Calculated properties

According to HSE06 hybrid DFT, a neutral niobium vacancy (VNb) in rhombohedral N2 Nb3 in R-3c, no. 167 (40-atom cell, Nb-rich growth conditions) (remark: doubtful: it includes the strain energy of another functional's geometry) has an energy of formation of 2.47 eV.

At the HSE06 hybrid DFT level, a neutral strontium vacancy (VSr) (next to 1 Au, 8 Sn and 5 Sr) in monoclinic Au2 Sn5 Sr5 in C2/m, no. 12 (36-atom supercell, elemental reference states) (remark: doubtful: it includes the strain energy of another functional's geometry) shows an energy of formation of 2.27 eV.

According to SevenNet-l3i5 (machine-learned potential), a neutral gallium vacancy (VGa) (site 4 of 5) in triclinic Ag3 Ga9 Sr1 in P-1, no. 2 (26-atom supercell, elemental reference states) (remark: doubtful: a label or description may not fit the structure that was computed) has an energy of formation of -0.20 eV.

At the HSE06 hybrid DFT level, neutral lithium in an interstitial position (Li_i) in rhombohedral Cd1 O8 Sn2 Zn3 in R-3m, no. 166 (28-atom supercell, elemental reference states) (remark: doubtful: it includes the strain energy of another functional's geometry) shows an energy of formation of -0.14 eV.

At the DFT-LDA level, neutral boron in an interstitial position (B_i) in orthorhombic Ag1 Mg2 Y1 in Cmcm, no. 63 (32-atom supercell, elemental reference states) (remark: doubtful: it includes the strain energy of another functional's geometry) shows an energy of formation of 0.88 eV.

At the r2SCAN meta-GGA level, a neutral niobium vacancy (VNb) in hexagonal Cu1 Nb2 Zn3 in P63/mmc, no. 194 (36-atom supercell, elemental reference states) shows an energy of formation of 2.30 eV.

At the r2SCAN meta-GGA level, a neutral cobalt vacancy (VCo) in tetragonal Co1 P1 Rh1 in P4/nmm, no. 129 (24-atom supercell, elemental reference states) shows an energy of formation of 0.61 eV.

At the MS-B86bl level, a neutral magnesium vacancy (VMg) (site 1 of 3) in tetragonal Cu1 Ga1 Mg6 O8 in P4/mmm, no. 123 (32-atom supercell, elemental reference states) (remark: doubtful: it includes the strain energy of another functional's geometry) shows an energy of formation of 3.49 eV.

According to HSE06 hybrid DFT, a neutral phosphorus interstitial (P_i) in rhombohedral Al3 As4 Ga4 P3 in R3m, no. 160 (42-atom supercell, elemental reference states) (remark: doubtful: it includes the strain energy of another functional's geometry) has an energy of formation of 3.24 eV.

According to DFT (PBEsol), a neutral cobalt vacancy (VCo) (next to 3 Ag, 6 Co and 3 Cu) in rhombohedral Ag2 Co2 Cu1 in R3m, no. 160 (35-atom supercell, elemental reference states) has an energy of formation of 0.99 eV.

According to PET-OMAD-S (machine-learned potential), a neutral C-on-Si antisite (site 4 of 5) in Ge2Si5C in P3m1 (32-atom cell, from the pure elements) has an energy of formation of 0.99 eV.

At the PET-OMat-S (machine-learned potential) level, a neutral silicon antisite on the manganese site (SiMn) in orthorhombic Mn1 Si1 Y1 in Pnma, no. 62 (24-atom supercell, elemental reference states) shows an energy of formation of -0.32 eV.

At the HSE06 hybrid DFT level, a neutral cobalt antisite on the yttrium site (CoY) in tetragonal B1 Co1 N1 Y1 in P4/nmm, no. 129 (32-atom supercell, elemental reference states) (remark: doubtful: it includes the strain energy of another functional's geometry) shows an energy of formation of 3.49 eV.

According to r2SCAN meta-GGA, a neutral indium vacancy (VIn) (site 3 of 4) in trigonal Al1 In2 N3 in P3m1, no. 156 (36-atom supercell, elemental reference states) has an energy of formation of 6.23 eV.

At the HSE06+D3(BJ) level, a neutral Se vacancy (site 3 of 5) in Hf4ZrSe5Te5 in P3m1 (45-atom cell, from the pure elements) (remark: doubtful: it includes the strain energy of another functional's geometry) shows an energy of formation of 4.05 eV.

At the r2SCAN meta-GGA level, a neutral zinc vacancy (VZn) (site 1 of 5) in rhombohedral Mg2 S7 Zn5 in R3m, no. 160 (42-atom supercell, elemental reference states) shows an energy of formation of 4.86 eV.